Relaxed structures from a DFT study of a regular Si-N bond near the interface of nitrided SiO2 on the polar faces of 4H-SiC

They can include metastable forms and reference structures, such as a clean host or a free molecule. Learned potentials proposed many of the starting structures, and made any amorphous part.

A reaction's end (C83H6N14O62Si122), relaxed in r2SCAN:
287
Lattice="11.0972 0 0 -0.4268 11.089 0 -0.4669 -0.38 26.8402" pbc="T T T"
C 7.993 0.696 0.551
C 2.023 2.062 0.712
C 3.278 7.293 0.717
C 0.201 7.953 0.716
C 10.126 2.937 0.802
C 6.338 6.513 0.769
N 5.002 1.374 0.923
C 1.21 5.06 0.866
N 8.374 8.783 0.892
N 5.404 9.564 0.869
N 2.446 10.246 0.945
N 10.541 10.968 0.9
N 7.092 3.605 0.973
N 4.19 4.283 0.973
N 9.248 5.823 1.014
Si 9.729 1.132 1.315
Si 6.679 1.898 1.349
Si 5.025 7.852 1.287
Si 10.042 9.289 1.311
Si 7.103 10.003 1.257
Si 1.574 0.323 1.358
Si 3.755 2.586 1.361
Si 0.76 3.332 1.427
Si 8.773 4.133 1.435
Si 5.839 4.773 1.44
Si 2.941 5.513 1.43
Si 8.047 7.074 1.41
Si 1.988 8.551 1.352
Si 4.136 10.754 1.362
Si -0.161 6.249 1.478
C 1.574 0.373 3.248
C 9.681 1.127 3.215
C 6.707 1.849 3.24
C 4.99 7.767 3.201
C 1.987 8.494 3.241
C 10.12 9.235 3.218
C 7.125 10.022 3.186
C 4.138 10.726 3.248
C 3.709 2.585 3.256
C 0.742 3.328 3.292
C 8.827 4.082 3.299
C 5.852 4.821 3.304
C 2.878 5.557 3.296
C -0.123 6.28 3.325
C 7.977 7.051 3.282
Si 8.832 10.481 3.848
Si 6.273 0.132 3.875
Si 3.284 0.862 3.888
Si 0.297 1.598 3.883
Si 8.403 2.346 3.887
Si 5.423 3.081 3.896
Si 2.45 3.822 3.911
Si 10.543 4.553 3.923
Si 7.552 5.321 3.921
Si 4.58 6.056 3.904
Si 1.588 6.78 3.911
Si 9.685 7.532 3.908
Si 6.695 8.29 3.861
Si 3.707 8.999 3.866
Si 0.717 9.734 3.877
C 6.272 0.126 5.775
C 3.287 0.862 5.781
C 0.296 1.596 5.772
C 8.408 2.34 5.778
C 5.428 3.082 5.783
C 2.444 3.823 5.793
C 10.544 4.557 5.799
C 7.553 5.313 5.799
C 4.576 6.052 5.79
C 1.584 6.779 5.798
C 9.684 7.525 5.791
C 6.69 8.27 5.767
C 3.708 8.992 5.771
C 0.723 9.725 5.771
C 8.831 10.468 5.751
Si 1.578 0.358 6.39
Si 9.685 1.098 6.385
Si 6.702 1.847 6.407
Si 3.724 2.588 6.403
Si 0.732 3.323 6.401
Si 8.828 4.072 6.4
Si 5.848 4.812 6.415
Si 2.873 5.551 6.41
Si -0.132 6.292 6.405
Si 7.974 7.038 6.414
Si 4.99 7.771 6.413
Si 2.004 8.501 6.417
Si 10.113 9.246 6.406
Si 7.123 9.986 6.399
Si 4.138 10.717 6.405
C 1.581 0.349 8.268
C 9.684 1.088 8.262
C 6.701 1.847 8.294
C 3.73 2.589 8.28
C 0.732 3.322 8.28
C 8.821 4.075 8.27
C 5.843 4.807 8.303
C 2.875 5.547 8.288
C -0.138 6.294 8.28
C 7.976 7.029 8.306
C 4.988 7.761 8.305
C 2.002 8.495 8.314
C 10.115 9.244 8.297
C 7.121 9.977 8.292
C 4.137 10.711 8.301
Si -0.12 -0.123 8.92
Si 7.979 0.611 8.918
Si 4.993 1.349 8.926
Si 2.032 2.062 8.873
Si 10.086 2.822 8.851
Si 7.124 3.577 8.924
Si 4.141 4.312 8.941
Si 1.16 5.083 8.88
Si 9.264 5.79 8.925
Si 6.268 6.531 8.941
Si 0.288 8.006 8.945
Si 8.408 8.756 8.932
Si 5.415 9.477 8.94
Si 2.427 10.219 8.942
Si 3.284 7.263 8.952
C 2.043 2.048 10.732
C 10.077 2.816 10.698
C 1.163 5.092 10.738
C -0.113 -0.118 10.822
C 7.976 0.609 10.81
C 4.988 1.345 10.82
C 7.129 3.577 10.817
C 9.268 5.783 10.825
C 6.271 6.526 10.839
C 8.411 8.759 10.825
C 5.408 9.462 10.841
C 2.422 10.21 10.849
C 4.144 4.31 10.852
C 3.276 7.25 10.861
C 0.277 7.998 10.853
Si 0.728 3.317 11.117
Si 9.695 1.117 11.405
Si 6.694 1.851 11.425
Si 3.703 2.578 11.445
Si 8.855 4.045 11.418
Si 7.988 7.029 11.435
Si 7.115 9.976 11.446
Si 1.588 0.371 11.481
Si 5.863 4.803 11.478
Si 2.84 5.52 11.486
Si -0.123 6.257 11.487
Si 4.98 7.73 11.498
Si 1.982 8.48 11.483
Si 10.116 9.26 11.468
Si 4.135 10.706 11.453
C 0.725 3.303 12.838
C 9.7 1.132 13.291
C 6.678 1.856 13.294
C 8.885 4.026 13.329
C 7.998 7.038 13.299
C 7.105 9.98 13.333
C 4.133 10.693 13.342
C 3.689 2.585 13.362
C 5.907 4.81 13.4
C 2.818 5.473 13.436
C -0.126 6.223 13.443
C 4.96 7.697 13.427
C 1.967 8.474 13.359
C 10.111 9.29 13.374
C 1.587 0.392 13.465
Si 0.318 1.782 13.822
Si 2.2 3.691 13.828
Si 6.254 0.131 13.932
Si 8.401 2.333 13.897
Si -0.407 4.343 13.868
Si 7.673 5.316 13.933
Si 3.677 8.969 13.935
Si 8.8 10.522 13.932
Si 3.328 0.863 13.997
Si 5.43 3.101 13.982
Si 9.681 7.561 13.958
Si 6.697 8.238 13.974
Si 4.549 5.932 14.069
Si 1.572 6.735 14.095
Si 0.713 9.727 14.065
C 0.542 3.15 15.129
O 8.392 2.173 15.537
O 7.996 5.445 15.543
H 6.717 8.238 15.455
O 3.644 0.968 15.624
O 3.484 8.987 15.557
O 8.563 10.725 15.57
N 6.311 0.374 15.678
O 4.574 5.623 15.719
N 9.523 7.764 15.662
N 5.418 3.066 15.754
N 1.665 6.86 15.837
N 0.735 9.464 15.814
Si 7.932 0.739 16.175
H 0.378 3.032 16.193
H 1.957 4.183 16.166
Si 5.075 1.423 16.287
Si 2.126 8.469 16.299
Si 9.043 6.31 16.448
Si 5.167 4.474 16.733
O 10.379 5.417 16.734
Si -0.577 8.73 16.703
N 1.767 4.559 17.085
Si 0.729 6.111 17.22
H 2.645 4.788 17.537
H 1.389 3.809 17.657
O 6.254 5.219 17.674
O 0.097 7.626 17.674
O 7.921 0.896 17.751
O 8.296 6.807 17.772
O 2.59 8.486 17.836
O 9.819 9.663 17.84
O 4.93 1.444 17.909
O 4.167 3.916 17.936
Si 6.937 6.412 18.525
O 5.995 7.727 18.668
O 0.325 0.689 18.776
Si 4.094 2.532 18.79
O 1.098 5.814 18.843
O 2.542 2.072 18.925
Si 10.05 10.507 19.187
Si 7.653 0.431 19.267
O 6.065 10.385 19.336
Si 2.494 8.941 19.367
O 2.158 10.528 19.369
Si 1.751 0.809 19.545
Si 5.569 8.877 19.734
O 9.047 -0.181 19.758
O 7.423 5.892 19.969
O 3.98 8.821 19.984
O 7.448 1.79 20.117
O 10.068 6.442 20.237
Si 0.611 6.595 20.153
O 1.425 8.024 20.177
O 4.658 2.695 20.271
O -0.351 9.889 20.549
O 8.944 3.967 20.832
Si 8.788 5.604 20.794
O 1.425 0.949 21.142
O 6.255 8.479 21.137
Si 7.95 2.771 21.32
O 1.121 5.818 21.478
Si 5.172 2.627 21.796
Si 0.229 10.752 21.812
O 6.574 3.435 21.895
O 7.617 10.465 22.141
O 5.52 1.105 22.226
O 8.539 6.097 22.299
O 8.672 1.889 22.478
Si 6.634 9.239 22.496
O 10.544 0.11 22.763
O 4.015 3.152 22.779
O 1.284 9.977 22.772
Si 8.984 0.378 22.984
Si 1.27 5.843 23.064
O 5.334 9.821 23.259
O 1.824 4.405 23.528
Si 7.701 6.637 23.539
O 2.348 6.959 23.501
O 7.37 8.202 23.45
Si 5.303 0.241 23.573
O 6.343 5.766 23.679
O -0.118 6.167 23.805
O 3.734 0.257 23.868
Si 3.172 3.699 24.039
Si 2.04 10.401 24.147
O 8.628 0.042 24.548
O 6.133 0.85 24.838
O 4.157 4.733 24.799
O 4.581 7.371 24.785
Si 2.982 7.575 24.837
Si 5.266 5.9 24.861
O 8.589 6.552 24.868
O 2.565 9.111 24.94
O 1.5 0.165 25.11
O 2.634 2.567 25.064
Si 10.083 6.068 25.142
O -0.062 2.185 25.207
O 8.258 2.375 25.357
Si 7.613 0.864 25.526
O 9.95 4.48 25.478
Si 1.416 1.679 25.678
Si 9.722 2.92 25.828
O 2.484 6.745 26.145
O 6.124 5.847 26.221
O -0.314 7.161 26.152
H 0.785 4.69 26.615

A reaction's end (C83H6N14O62Si122), relaxed in r2SCAN:
287
Lattice="11.0972 0 0 -0.4268 11.089 0 -0.4669 -0.38 26.8402" pbc="T T T"
C 7.971 0.698 0.539
C 2.022 2.067 0.705
C 3.282 7.294 0.712
C 0.2 7.948 0.697
C 10.12 2.938 0.783
C 6.341 6.51 0.762
N 4.997 1.37 0.922
C 1.207 5.059 0.853
N 8.37 8.782 0.887
N 5.4 9.56 0.865
N 2.443 10.243 0.941
N 10.536 10.967 0.888
N 7.089 3.6 0.967
N 4.189 4.28 0.97
N 9.244 5.821 1.008
Si 7.097 10.002 1.248
Si 1.571 0.323 1.343
Si 9.719 1.132 1.292
Si 6.672 1.895 1.347
Si 5.026 7.848 1.281
Si 1.987 8.548 1.343
Si 10.04 9.286 1.294
Si 3.752 2.584 1.356
Si 0.756 3.331 1.413
Si 8.771 4.13 1.423
Si 5.838 4.77 1.431
Si 2.939 5.511 1.418
Si 8.046 7.073 1.405
Si 4.133 10.75 1.355
Si -0.164 6.247 1.464
C 1.574 0.369 3.238
C 9.679 1.123 3.201
C 6.706 1.845 3.238
C 4.993 7.762 3.197
C 1.988 8.489 3.235
C 10.122 9.231 3.208
C 7.126 10.018 3.18
C 4.139 10.721 3.244
C 3.71 2.581 3.253
C 0.741 3.325 3.282
C 8.828 4.077 3.291
C 5.854 4.816 3.298
C 2.879 5.553 3.287
C -0.122 6.276 3.314
C 7.979 7.048 3.278
Si 8.834 10.476 3.837
Si 6.274 0.127 3.87
Si 3.284 0.857 3.88
Si 0.297 1.593 3.87
Si 8.405 2.34 3.878
Si 5.424 3.077 3.891
Si 2.45 3.817 3.901
Si 10.544 4.549 3.913
Si 7.555 5.317 3.913
Si 4.581 6.05 3.896
Si 1.589 6.775 3.901
Si 9.689 7.528 3.9
Si 6.698 8.286 3.855
Si 3.709 8.994 3.858
Si 0.718 9.73 3.867
C 8.836 10.461 5.745
C 6.277 0.118 5.773
C 3.291 0.853 5.776
C 0.301 1.587 5.764
C 8.413 2.332 5.772
C 5.434 3.075 5.78
C 2.449 3.815 5.785
C 10.549 4.55 5.792
C 7.559 5.307 5.793
C 4.582 6.045 5.785
C 1.589 6.771 5.792
C 9.689 7.519 5.787
C 6.696 8.265 5.764
C 3.713 8.984 5.767
C 0.727 9.718 5.766
Si 1.583 0.35 6.384
Si 9.691 1.089 6.378
Si 6.709 1.84 6.402
Si 3.73 2.579 6.394
Si 0.737 3.314 6.391
Si 8.834 4.064 6.391
Si 5.855 4.806 6.408
Si 2.879 5.543 6.402
Si -0.127 6.285 6.398
Si 7.979 7.032 6.407
Si 4.997 7.764 6.407
Si 2.009 8.494 6.409
Si 10.118 9.239 6.4
Si 7.13 9.979 6.396
Si 4.143 10.708 6.401
C 1.59 0.337 8.266
C 9.693 1.077 8.259
C 6.712 1.837 8.293
C 3.74 2.576 8.273
C 0.741 3.309 8.272
C 8.83 4.064 8.264
C 5.856 4.8 8.297
C 2.885 5.536 8.283
C -0.13 6.285 8.276
C 7.982 7.022 8.303
C 4.999 7.753 8.302
C 2.011 8.485 8.309
C 10.123 9.234 8.297
C 7.131 9.969 8.293
C 4.145 10.7 8.301
Si 10.096 2.81 8.845
Si 7.991 0.602 8.921
Si 5.004 1.338 8.922
Si 2.043 2.05 8.867
Si 7.134 3.566 8.92
Si 4.157 4.297 8.926
Si 1.168 5.067 8.867
Si 9.268 5.78 8.914
Si 6.276 6.523 8.94
Si 3.296 7.255 8.941
Si 0.299 7.998 8.939
Si 8.416 8.746 8.933
Si 5.426 9.468 8.939
Si 2.436 10.207 8.943
Si -0.538 10.957 8.92
C 2.059 2.032 10.728
C 10.09 2.801 10.692
C 1.172 5.071 10.728
C -0.1 -0.129 10.825
C 7.993 0.6 10.821
C 5.004 1.33 10.817
C 7.143 3.565 10.816
C 4.169 4.29 10.833
C 9.27 5.771 10.813
C 6.279 6.519 10.846
C 8.422 8.748 10.831
C 5.422 9.453 10.845
C 3.293 7.238 10.851
C 0.293 7.988 10.854
C 2.435 10.192 10.861
Si 0.739 3.295 11.114
Si 9.715 1.109 11.418
Si 6.706 1.839 11.431
Si 3.722 2.562 11.435
Si 8.869 4.03 11.409
Si 2.866 5.497 11.439
Si 7.997 7.017 11.44
Si 1.601 0.359 11.488
Si 5.883 4.792 11.479
Si -0.124 6.242 11.451
Si 4.99 7.728 11.505
Si 2.005 8.458 11.483
Si 10.127 9.251 11.47
Si 7.127 9.968 11.456
Si 4.151 10.695 11.459
C 0.737 3.269 12.838
C 9.73 1.129 13.314
C 6.69 1.849 13.302
C 3.712 2.568 13.346
C 8.906 4.005 13.317
C 8.009 7.025 13.309
C 7.115 9.975 13.348
C 4.148 10.684 13.345
C 5.936 4.801 13.414
C 2.853 5.444 13.355
C -0.139 6.205 13.395
C 1.997 8.433 13.397
C 10.124 9.28 13.377
C 1.608 0.367 13.476
C 4.967 7.701 13.454
Si 2.231 3.659 13.818
Si -0.389 4.319 13.846
Si 0.36 1.775 13.867
Si 8.414 2.321 13.902
Si 1.567 6.661 13.944
Si 8.81 10.52 13.947
Si 6.261 0.131 13.958
Si 3.347 0.854 13.998
Si 5.44 3.093 13.993
Si 7.719 5.3 13.958
Si 4.57 5.925 14.028
Si 9.684 7.558 13.965
Si 6.715 8.229 13.991
Si 3.693 8.982 13.998
Si 0.731 9.688 14.066
C 0.723 3.21 15.156
O 8.399 2.181 15.538
H 1.191 5.045 15.496
O 8.149 5.393 15.543
H 6.741 8.221 15.472
O 3.638 0.968 15.624
O 3.522 9.157 15.62
O 8.552 10.73 15.578
N 6.302 0.4 15.704
O 4.481 5.63 15.691
N 1.581 5.978 15.688
N 9.558 7.758 15.667
N 5.384 3.081 15.758
N 0.755 9.374 15.784
H 2.579 5.832 15.855
Si 7.93 0.757 16.196
H 0.696 3.184 16.247
Si 5.049 1.445 16.32
Si 9.174 6.271 16.483
Si 2.257 8.982 16.646
Si 5.04 4.467 16.745
Si -0.61 8.793 16.704
O 10.553 5.52 16.843
H 3.324 7.036 17.259
Si 0.913 6.423 17.367
N 2.418 7.464 17.402
O 6.158 5.207 17.659
O 8.316 6.735 17.744
O 0.025 7.751 17.75
O 7.933 0.938 17.765
O 9.789 9.769 17.808
O 4.874 1.517 17.935
O 3.944 3.933 17.856
O 2.248 9.929 17.951
Si 6.965 6.344 18.5
O 6.104 7.706 18.646
Si 4.051 2.62 18.838
O 1.147 5.65 18.803
O 0.563 0.551 18.856
Si 10.129 10.506 19.215
Si 7.724 0.462 19.289
O 2.602 2.059 19.259
O 6.187 10.36 19.321
Si 2.455 9.183 19.417
O 4.003 8.803 19.623
Si 5.596 8.871 19.65
O 9.164 -0.036 19.771
Si 1.796 0.82 19.887
O 7.484 5.784 19.917
O 1.471 8.01 20.02
O 7.462 1.806 20.147
Si 0.712 6.539 20.097
O 4.805 2.923 20.225
O 10.16 6.371 20.214
O 2.261 10.589 20.253
O -0.385 9.803 20.592
Si 8.854 5.572 20.772
O 9.017 3.942 20.908
O 6.076 8.463 21.137
O 1.094 1.033 21.358
Si 8.009 2.748 21.366
O 1.24 5.852 21.459
Si 5.219 2.695 21.771
Si 0.127 10.663 21.898
O 6.655 3.419 21.983
O 7.497 10.455 22.07
O 5.471 1.138 22.168
O 8.542 6.169 22.232
O 8.733 1.813 22.483
Si 6.517 9.236 22.469
O 4.041 3.202 22.751
O 1.228 9.918 22.835
O 10.417 -0.177 22.887
Si 8.898 0.278 22.981
Si 1.312 5.871 23.051
O 5.26 9.86 23.267
O 7.286 8.209 23.41
Si 5.242 0.297 23.531
O 1.858 4.439 23.536
Si 7.701 6.663 23.488
O 2.36 7.006 23.511
O 6.372 5.752 23.671
O 3.67 0.308 23.805
O -0.1 6.159 23.767
Si 3.199 3.711 24.028
Si 2.029 10.405 24.151
O 8.471 -0.032 24.531
O 6.057 0.922 24.812
O 4.189 4.725 24.812
O 8.614 6.604 24.805
O 4.611 7.365 24.783
Si 3.017 7.605 24.841
Si 5.296 5.894 24.854
O 2.644 2.577 25.048
O 2.638 9.152 24.956
O 1.504 0.165 25.137
Si 10.089 6.075 25.099
O -0.054 2.2 25.196
O 8.261 2.346 25.331
O 9.918 4.488 25.449
Si 7.54 0.87 25.504
Si 1.424 1.691 25.665
Si 9.714 2.92 25.801
O 2.499 6.767 26.139
O -0.307 7.148 26.134
O 6.154 5.851 26.218
H 0.779 4.69 26.602

A reaction's end (C83H6N14O62Si122), relaxed in HSE06:
287
Lattice="11.0972 0 0 -0.4268 11.089 0 -0.4669 -0.38 26.8402" pbc="T T T"
C 7.997 0.695 0.564
C 2.029 2.064 0.727
C 3.281 7.296 0.727
C 0.198 7.949 0.721
C 10.127 2.936 0.823
C 6.334 6.515 0.776
N 5.005 1.373 0.946
C 1.21 5.061 0.885
N 8.373 8.783 0.914
N 5.405 9.564 0.893
N 10.543 10.967 0.921
N 7.093 3.605 0.994
N 4.192 4.283 0.996
N 9.246 5.823 1.036
N 2.448 10.246 0.965
Si 9.731 1.13 1.331
Si 5.024 7.853 1.31
Si 10.043 9.287 1.327
Si 7.103 10.003 1.276
Si 1.576 0.323 1.373
Si 6.682 1.898 1.366
Si 3.759 2.587 1.382
Si 0.763 3.332 1.443
Si 2.943 5.515 1.446
Si 8.044 7.075 1.426
Si 1.986 8.55 1.367
Si 4.138 10.754 1.384
Si 8.772 4.133 1.454
Si 5.84 4.774 1.458
Si -0.164 6.248 1.495
C 9.681 1.127 3.229
C 4.989 7.768 3.217
C 10.121 9.235 3.23
C 7.126 10.023 3.2
C 1.575 0.374 3.261
C 6.708 1.849 3.253
C 3.71 2.585 3.272
C 0.744 3.328 3.306
C 8.828 4.082 3.316
C 5.853 4.822 3.318
C 2.879 5.559 3.309
C -0.124 6.281 3.34
C 7.974 7.051 3.295
C 1.987 8.494 3.253
C 4.139 10.726 3.265
Si 6.273 0.133 3.888
Si 3.284 0.863 3.9
Si 0.297 1.598 3.893
Si 8.404 2.345 3.898
Si 5.424 3.082 3.906
Si 2.451 3.822 3.922
Si 10.544 4.553 3.934
Si 7.553 5.322 3.933
Si 4.58 6.056 3.917
Si 1.587 6.78 3.922
Si 9.684 7.532 3.918
Si 6.694 8.292 3.873
Si 3.706 8.999 3.878
Si 0.717 9.734 3.887
Si 8.833 10.48 3.858
C 6.272 0.126 5.784
C 3.287 0.862 5.79
C 0.296 1.596 5.78
C 8.408 2.339 5.786
C 5.429 3.082 5.79
C 2.444 3.823 5.8
C 10.545 4.557 5.807
C 7.553 5.314 5.808
C 4.576 6.053 5.798
C 1.584 6.779 5.805
C 9.682 7.526 5.798
C 6.69 8.271 5.775
C 3.707 8.992 5.779
C 0.722 9.725 5.778
C 8.831 10.468 5.758
Si 1.578 0.358 6.394
Si 9.685 1.097 6.389
Si 6.702 1.848 6.412
Si 3.725 2.589 6.407
Si 0.732 3.323 6.405
Si 8.828 4.073 6.403
Si 5.847 4.812 6.42
Si 2.873 5.552 6.414
Si -0.133 6.293 6.409
Si 7.973 7.039 6.419
Si 4.99 7.772 6.419
Si 2.003 8.501 6.423
Si 10.112 9.246 6.41
Si 7.123 9.986 6.404
Si 4.138 10.717 6.41
C 1.581 0.348 8.268
C 9.684 1.087 8.262
C 6.7 1.848 8.296
C 3.731 2.59 8.281
C 0.732 3.322 8.283
C 8.82 4.076 8.271
C 5.842 4.808 8.305
C 2.876 5.548 8.289
C -0.138 6.295 8.28
C 7.975 7.03 8.308
C 4.987 7.761 8.307
C 2.002 8.495 8.316
C 10.114 9.244 8.299
C 7.121 9.977 8.294
C 4.136 10.711 8.303
Si 10.084 2.822 8.847
Si -0.12 -0.122 8.92
Si 7.978 0.611 8.917
Si 4.992 1.35 8.925
Si 2.033 2.061 8.87
Si 7.124 3.577 8.923
Si 4.141 4.312 8.941
Si 1.16 5.085 8.876
Si 9.263 5.791 8.923
Si 6.267 6.531 8.94
Si 0.287 8.006 8.944
Si 8.407 8.757 8.931
Si 5.415 9.477 8.939
Si 2.426 10.219 8.942
Si 3.284 7.263 8.952
C 2.044 2.046 10.725
C 10.074 2.815 10.69
C 1.163 5.095 10.731
C -0.113 -0.117 10.817
C 7.975 0.61 10.806
C 4.987 1.345 10.816
C 7.128 3.578 10.812
C 4.144 4.31 10.848
C 9.268 5.784 10.82
C 6.27 6.526 10.834
C 0.275 7.998 10.848
C 8.41 8.76 10.82
C 5.407 9.461 10.837
C 2.42 10.209 10.845
C 3.275 7.249 10.857
Si 0.728 3.318 11.096
Si 9.694 1.117 11.397
Si 6.692 1.852 11.417
Si 3.702 2.579 11.439
Si 8.855 4.045 11.41
Si 7.987 7.029 11.426
Si 7.113 9.977 11.438
Si 4.134 10.706 11.445
Si 1.588 0.372 11.475
Si 5.863 4.803 11.472
Si 2.839 5.52 11.481
Si -0.123 6.257 11.48
Si 4.979 7.729 11.491
Si 1.98 8.478 11.474
Si 10.114 9.261 11.46
C 0.722 3.304 12.815
C 9.701 1.133 13.281
C 6.675 1.858 13.284
C 8.886 4.025 13.317
C 7.998 7.04 13.287
C 1.965 8.471 13.348
C 7.101 9.982 13.321
C 4.131 10.693 13.332
C 3.685 2.587 13.351
C 5.908 4.81 13.39
C 2.815 5.47 13.426
C -0.127 6.222 13.431
C 4.958 7.695 13.416
C 10.108 9.29 13.363
C 1.586 0.392 13.452
Si 0.319 1.785 13.798
Si 2.193 3.69 13.812
Si -0.405 4.343 13.847
Si 6.251 0.135 13.919
Si 8.399 2.332 13.884
Si 7.675 5.317 13.918
Si 9.681 7.56 13.945
Si 3.674 8.967 13.922
Si 8.796 10.524 13.92
Si 3.327 0.865 13.982
Si 5.426 3.103 13.971
Si 6.696 8.239 13.958
Si 0.712 9.725 14.05
Si 4.548 5.929 14.056
Si 1.57 6.733 14.084
C 0.562 3.158 15.097
H 6.717 8.242 15.438
O 8.39 2.174 15.521
O 8.002 5.447 15.524
O 3.478 8.979 15.541
O 3.644 0.972 15.605
N 9.523 7.764 15.649
O 8.553 10.728 15.553
N 6.306 0.382 15.661
N 5.413 3.07 15.741
O 4.574 5.618 15.703
N 1.663 6.853 15.825
N 0.732 9.457 15.792
Si 7.926 0.743 16.156
H 0.399 3.033 16.158
H 1.926 4.173 16.166
Si 5.071 1.429 16.269
Si 2.118 8.465 16.28
Si 9.046 6.309 16.432
Si 5.162 4.475 16.721
O 10.38 5.417 16.716
Si -0.573 8.725 16.685
N 1.747 4.55 17.085
Si 0.726 6.11 17.209
H 2.63 4.756 17.538
O 7.913 0.897 17.732
H 1.345 3.813 17.654
O 6.246 5.22 17.662
O 0.098 7.622 17.654
O 8.294 6.797 17.753
O 2.574 8.505 17.816
O 9.845 9.663 17.827
O 4.924 1.451 17.889
O 4.163 3.916 17.925
Si 6.941 6.405 18.514
O 6.007 7.721 18.667
O 0.331 0.691 18.768
Si 4.092 2.531 18.778
O 1.089 5.814 18.834
O 2.545 2.067 18.917
Si 7.656 0.423 19.244
Si 10.059 10.508 19.175
O 6.069 10.378 19.314
Si 2.49 8.942 19.351
O 2.157 10.527 19.379
Si 1.752 0.809 19.541
O 9.048 -0.193 19.725
Si 5.569 8.876 19.719
O 7.433 5.883 19.953
O 3.98 8.814 19.951
O 7.455 1.774 20.105
Si 0.611 6.594 20.146
O 10.071 6.429 20.241
O 1.421 8.024 20.157
O 4.654 2.683 20.262
O -0.35 9.907 20.546
O 8.941 3.954 20.818
Si 8.789 5.59 20.787
O 1.422 0.963 21.133
O 6.239 8.496 21.132
Si 7.947 2.76 21.305
O 1.122 5.836 21.48
Si 5.168 2.621 21.786
Si 0.229 10.771 21.808
O 6.571 3.425 21.87
O 7.64 10.454 22.137
O 5.515 1.106 22.235
O 8.533 6.072 22.293
O 8.661 1.885 22.471
Si 6.645 9.24 22.488
O 10.546 0.129 22.759
O 4.02 3.153 22.773
O 1.283 10.006 22.774
Si 8.985 0.381 22.982
Si 1.271 5.839 23.065
O 5.364 9.83 23.269
O 7.381 8.189 23.424
O 1.835 4.401 23.504
Si 7.709 6.628 23.533
O 2.339 6.954 23.518
Si 5.315 0.243 23.583
O 6.351 5.766 23.699
O -0.11 6.145 23.824
O 3.751 0.242 23.886
Si 3.178 3.701 24.03
Si 2.041 10.408 24.152
O 8.627 0.047 24.544
O 6.143 0.854 24.847
O 4.158 4.737 24.789
O 4.574 7.373 24.771
Si 2.978 7.576 24.845
Si 5.262 5.906 24.866
O 8.6 6.556 24.86
O 2.543 9.107 24.938
O 1.512 0.18 25.117
O 2.635 2.58 25.064
O -0.052 2.2 25.232
Si 10.086 6.066 25.156
O 8.272 2.37 25.376
Si 7.62 0.864 25.534
O 9.944 4.484 25.509
Si 1.426 1.69 25.689
Si 9.728 2.922 25.852
O 6.096 5.864 26.239
O 2.505 6.759 26.168
O -0.321 7.154 26.175
H 0.78 4.69 26.636
